Simulation summary

We ran rev-vdW-DF2 with HSE06 band edges on a Na substitutional on Al in Al7BN8 (No. 8) (an ordered alloy, on the 4b site with 4 N neighbours at a mean 1.90 Å, with the pure elements as reservoirs) (remark: a lower state may be missing; not converged with the cell's size; not checked against measurements) and found that its formation energy with the Fermi level at midgap is 5.08 eV and its ground-state defect charge for E_F − E_V = E_g/2 is -2 e.
When the gas-phase dissociation SiF3(iPr-amd)⁺ → SiF2(iPr-amd)⁺ + F (iPr-amd: N,N'-diisopropylacetamidinato) is calculated with ωB97M-V//ωB97X-D3(BJ) (remark: not checked against measurements), the energy of dissociation at 0 K is 3.17 eV.
We ran LDA on r2SCAN+rVV10 geometries on a shorted capacitor of polar (Pca21) ZrO2 (001) between Pt(111) electrodes (8 cation planes thick, fcc Pt strained to fit the film, abrupt single-domain model, polarization counted from cubic fluorite) (remark: the same calculation in HSE06 missed its lab check; the electrode is strained by up to 5.3%; an electrode reconstructed) and found that its depth of the valence-band maximum below the electrode Fermi level (P toward the interface) is 1.24 eV.
We ran binary-encounter-Bethe (BEB) theory on G0W0 levels//ωB97X-D3(BJ) on gaseous InH3(NMe3) (name: trihydrido(trimethylamine)indium) (remark: not checked against measurements) and found that its total electron impact ionisation cross-section at 10 eV is 0.117 Å², its total electron impact ionisation cross-section at 12 eV is 1.07 Å², its total electron impact ionisation cross-section at 15 eV is 2.70 Å², its total electron impact ionisation cross-section at 20 eV is 6.33 Å², its total electron impact ionisation cross-section at 30 eV is 11.7 Å² and its total electron impact ionisation cross-section at 50 eV is 16.1 Å².
When gaseous SiCl3(OtBu) (name: (tert-butoxy)trichlorosilane) is calculated with G0W0@ωB97X-D3(BJ)//ωB97X-D3(BJ), the ionization energy of occupied level 1, counted from the highest, degenerate levels grouped is 11.1 eV, the ionization energy of occupied level 2, counted from the highest, degenerate levels grouped is 11.5 eV, the ionization energy of occupied level 3, counted from the highest, degenerate levels grouped is 11.7 eV, the ionization energy of occupied level 4, counted from the highest, degenerate levels grouped is 12.2 eV, the ionization energy of occupied level 5, counted from the highest, degenerate levels grouped is 12.6 eV and the ionization energy of occupied level 6, counted from the highest, degenerate levels grouped is 12.8 eV.
We ran LAK on r2SCAN geometries on an O atom (bonded to 4 In; to 3 In and 1 Ga without the defect; 3.39 Å from the defect) at an O vacancy with one H 2.5 Å away (charge -1; as H on metal; the missing O was bonded to 3 In and 1 Ga; the metals nearest to the vacant site are Ga at 1.6 Å, In at 2.1 Å, In at 2.2 Å, In at 2.4 Å and In at 3.6 Å) in amorphous In-Ga-Zn-O (In:Ga:Zn = 10:1:1) (remark: such values missed their lab check; a learned potential made the glass; the structure isn't a minimum in HSE06; metals trap two of the electrons, and in HSE06 such forms are almost never as stable as charge +1) and found that its ¹⁷O NMR quadrupolar coupling parameter C_Q is -1.73 MHz.
We ran LAK on r2SCAN geometries on an O atom (bonded to 2 In, 1 Ga and 1 Zn; 3.24 Å from the defect) at interstitial H (charge -1; as H on metal; nearest metals In at 1.8 Å, In at 1.9 Å, Ga at 2.9 Å, Ga at 3.0 Å and Ga at 3.1 Å) in amorphous In-Ga-Zn oxide (In:Ga:Zn = 3:2:1) (remark: such values missed their lab check; a learned potential made the glass; usually not the lowest form at this charge; includes a lasting rearrangement of the glass) and found that its ¹⁷O NMR quadrupolar coupling parameter C_Q is 1.26 MHz.
We ran r2SCAN+rVV10 on a free-standing (11-20) film of 9 cation layers cut from hexagonal (P-3m1) La2O3 (indexed on a 3.9 × 3.9 × 6.1 Å cell, bare) (remark: this method missed its lab check) and found that its interlayer relaxation between cation layers 1 and 2 relative to the bulk (numbered from the surface, averaged over both faces) is -5.3 %, its interlayer relaxation between cation layers 2 and 3 relative to the bulk (numbered from the surface, averaged over both faces) is 2.5 %, its interlayer relaxation between cation layers 3 and 4 relative to the bulk (numbered from the surface, averaged over both faces) is -0.3 % and its interlayer relaxation between cation layers 4 and 5 relative to the bulk (numbered from the surface, averaged over both faces) is 0.2 %.
When near-interface N_O plus F in an a-SiO2/a-InGaZnO4 stack (3.0 Å into the amorphous InGaZnO4 from interface 1) is calculated with HSE06 hybrid DFT (remark: one site in one model; its depth differs with its charge; this method missed its lab check), the isotropic N-14 hyperfine coupling constant of the atom with the largest spin density, charge state +5 is 170.7 MHz.
When a Nb substitutional on Ga in GaN (gallium(III) nitride) (in its lowest form at each charge) is calculated with HSE06 hybrid DFT (remark: not checked against measurements), the minimum eigenvalue of the elastic dipole tensor P(q = +1), electron chemical potential at the VBM (positive for a defect that expands the host) is 2.9 eV, the middle of the three eigenvalues of the elastic dipole P, charge state q = +1, Fermi level pinned at the VBM, P > 0 for expansion is 8.4 eV and the maximum principal elastic dipole, charge +1, E_F − E_VBM = 0 (positive for expansion) is 10.8 eV.
We ran r2SCAN+rVV10 on an individual Zr adatom at the Rh(111) B-step with triangular microfacets (remark: the slab's magnetism may be an artefact) and found that its step attachment energy at the ascending step edge, relative to the terrace (negative if bound to the step) is -0.814 eV.
When randomly placed Ar atoms on Al sites in NiAl (Pm-3m) (2.8 per 100 lattice sites, or 6% of the Al sites) is calculated with r2SCAN on PBEsol geometries (remark: many defects may have changed form on relaxing), the electronic density of states at the Fermi energy, N(E_F) is 0.41 states/(eV atom).
When the TS of the ligand exchange Rh(C2H5)2Cl(g) + Zn(C2H5)2(g) → Rh(C2H5)3(g) + Zn(C2H5)Cl(g) (singlet path) is calculated with ωB97X-D3(BJ), the Rh–H Mayer BO (additional inter-reactant bond) is 0.17, the d(C–Zn) of the additional bond between the reactants is 2.30 angstrom, the C–Zn Mayer BO (additional inter-reactant bond) is 0.33, the d(H–Zn) of the additional bond between the reactants is 2.02 angstrom, the H–Zn Mayer BO (additional inter-reactant bond) is 0.12 and the q_Hirshfeld (first reactant fragment) is -0.26 e.
We ran HSE06 ΔSCF on r2SCAN+rVV10 geometries on a surface Hf atom (bonded to 4 O and 2 F, and to O of the adsorbate; 1.0 Å below the adsorbate-free surface's top heavy atom; one of 2 alike) beside reacted Si(OEt)4 (split into C6H15O3Si (on Hf and O) and C2H5O (on Hf)) on fluorinated monoclinic HfO2(001), with 7.6 bridging F per nm² (coverage 0.95 per nm²) (remark: its lab check passed, but had no case like this; one of several forms of this termination; the surface is metastable, as it has a lower form; its calibration, in a metal, may not carry over; other products may be lower; less sure for a transition metal in a compound) and found that its Hf 4f7/2 binding energy (referenced to the vacuum level of the adsorbate-free surface, calibrated to one measured line) is 22.82 eV.
We ran ωB97X-D3(BJ) on gaseous LaEt3 (name: triethyllanthanum) and found that its La–C interatomic distance (central atom to ligand) is 2.489 angstrom and its C–La–C interatomic angle is 119 °.
When Hf on Al's site next to a vacancy of O in rhombohedral LaAlO3 (R-3c) (charge +1, atom: Al with 5 O at 1.90 to 1.91 Å, 1.9 Å from the defect) is calculated with r2SCAN meta-GGA (remark: the vacancy's electrons may be shared out unevenly), the net Bader charge on Al in the ground state is 2.19 e and the shift in the QTAIM atomic charge of Al from its value in the defect-free crystal is -0.33 e.
We ran DD-PBE0 on HSE06 geometries on a Li substitutional on Ga next to the H interstitial in monoclinic gallia (charge 0, spin 1/2, on the Ga site with 4 O at a mean 1.84 Å, about C1 symmetry, nucleus: Ga with 4 O at 1.82 to 1.89 Å, 1.89 Å from the atom with the most spin) (remark: the isotropic part lacks core polarization) and found that its gallium-69 contact hyperfine constant is -78.6 MHz and its ⁶⁹Ga anisotropic hyperfine parameter b (A∥ = a + 2b) is 1.35 MHz.
When the gas-phase ligand exchange Ru(acac)2(CO)2 + SiH(CH3)3 → RuH(acac)(CO)2 + Si(CH3)3(OC(CH3)(CHC(CH3)(O))) (acac: acetylacetonate) is calculated with transition-state theory with Eckart tunneling on PW6B95-D3(BJ)//ωB97X-D3(BJ) (remark: not checked against measurements; part of the path wasn't followed, so the barrier may be higher), the log10(k_∞/cm³ molecule⁻¹ s⁻¹) at 100 °C is -25.9, the log10(k_∞/cm³ molecule⁻¹ s⁻¹) at 200 °C is -23.8, the log10(k_∞/cm³ molecule⁻¹ s⁻¹) at 300 °C is -22.3 and the log10(k_∞/cm³ molecule⁻¹ s⁻¹) at 400 °C is -21.3.
We ran r2SCAN+rVV10//rev-vdW-DF2 on CHCF2 adsorbed on the Ir (100) facet (remark: the same calculation in rev-vdW-DF2 missed its lab check) and found that its formation energy E_f with respect to gaseous CH4, HF and H2 is 2.57 eV.
When the reaction SiHF3* → SiHF2* + F* on Si-terminated ZrSi2(021) (axes c < a < b) is calculated with rev-vdW-DF2 (remark: this method missed its lab check; DFT didn't follow the whole path), the E_a from the adsorbed reactant is 0.44 eV and the transition-state level on the energy profile, with the gas-phase reactant as zero is 0.23 eV.
We ran RPBE on L12 Al3Sc Σ5 (310)[001] STGB containing W substituted for Sc (0.95 solute atoms per nm²) (remark: not checked against measurements) and found that its segregation energy relative to the equivalent site in bulk Al3Sc (negative if bound), most stable site is -0.71 eV.
When a W substitutional on Ti in tetragonal strontium titanium oxide (No. 140) (charge +1, spin 1/2, about C1 symmetry, nucleus: Ti with 6 O at 1.88 to 2.03 Å, 3.95 Å from the atom with the most spin) is calculated with DD-PBE0 on HSE06 geometries (remark: some of the distortion may be the host's own), the Voronoi spin population of the atom is 0.069 electrons.
When the fifth transition state in the aqueous cleavage of the Ge-N bond of GeF3-NH2 (a cluster model of the oxidised surface of a nitride of Ge) by H2O2 (keeping its O-O bond) (3 further explicit waters, etchant at 1 mol/L, associative path; at this point: Ge-N breaks and H transfer) is calculated with ωB97M-V/SMD//B3LYP-D4, the Wiberg index of the scissile Ge–N bond to the leaving group is 0.11, the intrinsic atomic orbital (IAO) charge on the Ge center is 1.82 e and the charge of the departing N atom in the intrinsic atomic orbital basis is -0.83 e.
When the cleavage of the Si–O bond in the Hf silicate model cluster SiF3-OHf(OH)3 by aqueous H3PO4 (3 further explicit waters, etchant at 1 mol/L, associative path) is calculated with ωB97M-V/SMD//B3LYP-D4 (remark: this method missed its lab check; includes the metal's uptake of water; the metal may hold too few waters; forms with a further bridge, which can be much lower, were left out), the ΔG of the product complex vs. separated reactants (25 °C) is -40.7 kJ mol⁻¹.
We ran harmonic transition-state theory on optB88-vdW//rev-vdW-DF2 on the bond-breaking step CH3CH(CH3)OH* → CH3CH(CH2)OH* + H* on bromine-precovered molybdenum (110), 5.3 Br nm⁻² (1.12 nm² cell) (remark: the same calculation in rev-vdW-DF2 missed its lab check on clean surfaces' barriers; any barrier to entering the layer is left out; may be too fast, as any rise to the separated fragments isn't counted) and found that its log10 of the reactive sticking probability at 300 °C, assuming no blocking by the layer is -5.1.
We ran CCSD(T)//ωB97X-D3(BJ) on the gas-phase dissociation SnCl2(NMe2) → SnCl2 + NMe2 (remark: not checked against measurements) and found that its bond cleavage energy at 0 K is 1.05 eV.
We ran ωB97M-V/SMD//B3LYP-D4 on the second transition state in the aqueous cleavage of the Y-O bond of Y(OH)2(H2O)-OY(OH)2(H2O) (a cluster model of Y2O3) by H2O2 (keeping its O-O bond) (3 further explicit waters, etchant at 1 mol/L, a path on which the metal first binds the new group; at this point: Y-O breaks) and found that its Wiberg index of the scissile Y–O bond to the leaving group is 0.10, its intrinsic atomic orbital (IAO) charge on the Y center is 1.39 e and its charge of the departing O atom in the intrinsic atomic orbital basis is -0.87 e.
When the reaction SiH3* → SiH2* + H* (decomposition of an adsorbed fragment; the group's H moves to a surface N atom that is two bonds from its site, and its Si atom bonds to a surface In atom that is three or more bonds from its site) at two bonded surface atoms (In-H and N-SiH3) on otherwise clean InN(10-10) (1.61 nm² cell) is calculated with RPBE//r2SCAN+rVV10 (remark: r2SCAN+rVV10 missed its lab check on barriers), the activation energy is 1.12 eV.
When a Cd substitutional on Al in Ga3AlP4 (No. 215) (an ordered alloy, in the growth that favours it most, with chemical potentials relative to the elements of -0.07 eV for Cd and -1.23 eV for Al) is calculated with r2SCAN with HSE06 band edges (remark: not checked against measurements), the E_form at the VBM (q = 0) is 1.36 eV, the E_form at the VBM (q = -1) is 1.56 eV and the formation energy with the Fermi level at midgap is 0.42 eV.
We ran transition-state theory on r2SCAN+rVV10 on a single Co adatom on Cu(100) with Ir in a quarter of its top layer (remark: not checked against measurements; the adatom is partly embedded, or the surface buckles under it; probably depends on the cell's size; the added element's arrangement is assumed; the prefactor is assumed, and may be tenfold off) and found that its rate constant k_ex(25 °C) per path for exchange with a surface atom is 20 s⁻¹, its rate constant k_ex(100 °C) per path for exchange with a surface atom is 3800 s⁻¹, its rate constant k_ex(250 °C) per path for exchange with a surface atom is 1.5e+06 s⁻¹ and its rate constant k_ex(400 °C) per path for exchange with a surface atom is 4.1e+07 s⁻¹.
When the bond-breaking step H2O* → OH* + H* on chlorine-precovered ruthenium (0001), 6.9 Cl nm⁻² (1.02 nm² cell) is calculated with r2SCAN+rVV10//rev-vdW-DF2 (remark: not checked against measurements), the reaction energy for separately adsorbed reactants and products is 0.62 eV.
We ran PBEsol on r2SCAN geometries on Y diffusion via vacancies in IrSi (iridium monosilicide) (No. 62) (on Ir's site, paired with a vacancy of Ir, axes b < a < c) (remark: not checked against measurements; the host rearranges differently round the pair and the lone vacancy; in the lowest pair an atom of Si has filled the Ir vacancy and left its own site empty) and found that its vacancy–solute binding energy, positive for attraction is 0.70 eV.